rev-vdW-DF2 gives adsorbed CHCCHCC on Sc–Si-terminated ScSi(010) (lattice constants ordered c < a < b) a minimum adsorbate–surface C–Sc distance of 2.25 Å, a minimum adsorbate–surface C–Si distance of 1.99 Å, a d_max(C-C) within the adsorbate of 1.43 Å and a longest C–H bond in the adsorbed species of 1.13 Å.